Simulation summary

| Crystal | Space group | Method | Remark | Net moment [μB/atom] | observed |
|---|---|---|---|---|---|
| Ag2Ga2TeSe3 | C2 | HSE | - | 0.00 | - |
| Na6Au2Zn | R-3m | r²SCAN | - | 0.00 | - |
| trigonal YOF | - | r²SCAN | - | 0.00 | - |
| CdIn2GeP4 | I-42m | r²SCAN+rVV10 | - | 0.00 | - |
| RbSm(CO3)2 | C2/c | r²SCAN+rVV10 | 4f moments left out | 0.00 | - |
| OsGa3 | P4_2/mnm | r²SCAN+rVV10 | - | 0.00 | - |
| Ni | - | r²SCAN | - | 0.74 | saturation moment per atom 0.6 μB (bulk) |
| AcCdIn | C2/m | r²SCAN | - | 0.00 | - |